compound; space group; functional; density of states within about 0.2 eV of the Fermi level [states/eV per atom]; mean Fermi velocity [10⁵ m/s]
IrRhZnGa; F-43m; vdW-DF-C09; 0.251; 8.934